Calculated properties

| Crystal | Symmetry | Functional | E_form [eV/atom] |
|---|---|---|---|
| ErEuCe3N5 | #2 | r²SCAN | -1.69 |
| La16Ti11ReO48 | R-3 | r2SCAN+U | -3.61 |